Crystal, Case, Theory, Remark, ΔG of reaction (25 °C) [kJ/mol]
reaction between H3PO4 and Sn(OH)3(OSnF(OH)2) forming SnF(OH)2(OP(O)(OH)2) and Sn(OH)4 in aqueous solution, "1 M undissociated species in pure water, implicit solvent only", r²SCAN-D4/SMD//B3LYP-D4, checked against only a few measurements, -4.2